DFT results

Crystal  Symmetry  System  experiment  Functional  Remark  Result
HfN₆Ti₂Zr₃  Amm2, No. 38  -  -  MACE-MPA-0 (machine-learned potential)  -  bulk elastic modulus 265 GPa
Hf₃N₄Zr  C2/c, No. 15  -  -  DFT-PBEsol  -  atomic volume 11.4 A^3/atom
InN₆Sc₅  Cmmm, No. 65  under biaxial strain of +1.5% in the (100) plane, other dimensions fixed  -  DFT-PBE  -  conduction-band effective mass 0.28 m0
CdO₄Zn₃  Cm, No. 8  -  -  DFT-PBEsol  -  volumetric mass density 6.009 g/cm³; average nearest-neighbor distance 1.996 angstrom; a 12.19 angstrom; cell length b 3.309 angstrom; unit-cell parameter c 5.767 angstrom; lattice parameter β (conventional cell) 117.8 degrees
AlHfW  P-6m2, No. 187  constrained to the TiWAl lattice  -  DFT-PBE  -  theoretical energy gap 0.00 eV
CoFe₂NiPd₂  Amm2, No. 38  -  -  DFT-PBEsol  -  magnetic moment 1.50 μB per atom
HfSe₈Sn₂Zr  -  sheet, uniaxially strained in-plane by +2.4%, normal to a shortest lattice vector  -  DFT-PBEsol  doubtful  electron work function 5.80 eV
HfSi₂Ta  Pmmm, No. 47  -  -  DFT-PBE  -  volumetric mass density 10.35 g/cm³; average nearest-neighbor distance 2.658 angstrom; a 3.724 angstrom; cell length b 3.795 angstrom; unit-cell parameter c 4.719 angstrom; avg. NN distance at the Hf site (12 neighbors) 2.897 angstrom
FHK₂  P4/mmm, No. 123  under biaxial strain of +1% in the (110) plane  -  WC  -  harmonic mean of the directional hole effective masses 1.210 m0
In2GaP2As  P3m1  -  -  MACE-MPA-0 (machine-learned potential)  -  atomic volume 25.7 A^3/atom
Lu₂MgO₄  I4/mmm, No. 139  -  -  MACE-MPA-0 (machine-learned potential)  -  heat of formation -3.22 eV/atom
MoS₄W  -  sheet, biaxial in-plane strain ε = +0.75%  -  DFT-PBEsol  -  conduction-band effective mass 0.38 m0
Fe₂MnPt  P3m1, No. 156  -  -  DFT-PBE  doubtful  atomic volume 12.8 A^3/atom
Cr3Si  Pm-3n  +4.5% shear strain between [110] and [001]  unstrained Cr3Si (A15, Pm-3n): band gap 0 eV (metallic, no gap)  DFT (LDA)  -  theoretical energy gap 0.00 eV
MnCoSi  Pnma  -  -  DFT-PBE  -  magnetic moment 1.07 μB per atom
Ba2MoCrO6  I4/mmm  -  -  PBE+U  -  atomic volume 13.3 A^3/atom
Sc₂SeTe₂  -  sheet  -  DFT (r2SCAN)  -  theoretical energy gap 0.92 eV
Cd₂MgS₂Se₂Zn  Fmm2, No. 42  under uniaxial strain of -1.6% in the [010] direction  -  DFT-PBE  -  a 8.293 angstrom; cell length b 8.228 angstrom; unit-cell parameter c 11.90 angstrom; volumetric mass density 4.388 g/cm³; average nearest-neighbor distance 2.470 angstrom; minimum first-shell coordination distance d_min of Se 2.479 angstrom
wurtzite MgTe  -  wurtzite-type initial configuration  band gap 3.49 eV (β, wurtzite, direct)  HSE06@PBE  -  theoretical direct band gap 3.280 eV
CrNbO₄  Cmmm, No. 65  under uniaxial strain of +2.25% in the [010] direction  -  DFT (r2SCAN)  -  maximum atom-resolved spin moment 2.843 Bohr magnetons
Ba2ZrTiSe6  Pmm2  -  -  SevenNet-l3i5 (machine-learned potential)  -  heat of formation -1.51 eV/atom
PtSiTi  F-43m, No. 216  under uniaxial strain of -0.5% in the [001] direction  -  DFT-PBE  -  atomic volume 17.1 A^3/atom
D019 Al₃Y  -  under biaxial strain of -3.6% in the (0001) plane  -  RPBE  without LO-TO splitting  highest phonon wavenumber at q = 0 (without LO–TO splitting) 299 cm⁻¹
B2 AlCo  -  -  -  DFT-PBE  -  atomic volume 11.7 A^3/atom
HfVO4  Pc  -3% biaxial strain in the (001) plane  -  SCAN  -  maximum atom-resolved spin moment 0.996 Bohr magnetons
BaO₆Pb₂Sr  Imm2, No. 44  -  -  DFT-PBEsol  -  conduction-band effective mass 0.45 m0
Al₂CdTe₄  Fd-3m, No. 227  -  -  DFT-PBE  -  bulk elastic modulus 47 GPa
CdS₂Zn  P-4m2, No. 115  under biaxial strain of +1% in the (110) plane, other dimensions fixed  -  HSE06@PBE  -  theoretical direct band gap 2.247 eV
Al₈GaInSb₁₀  Cm, No. 8  -  -  PET-MAD-S 1.6 (machine-learned potential)  -  bulk elastic modulus 50 GPa
Y4Te3  R-3m  -  -  rVV10  -  D(E) averaged from about 0.2 eV below to about 0.2 eV above EF 0.697 states/eV per atom
SnSi7  P-43m  -  -  DFT (r2SCAN)  -  Hill shear modulus 59.51 GPa; E_VRH 145.2 GPa; elastic stiffness c11 147.4 GPa; elastic stiffness c12 55.79 GPa; elastic stiffness c44 70.88 GPa
Al₃As₂Sb  P3m1, No. 156  under biaxial strain of +1.5% in the (10-10) plane  -  DFT-PBEsol  -  frequency of the lowest Γ-point optical mode (negative values denote imaginary frequencies) 51.67 cm⁻¹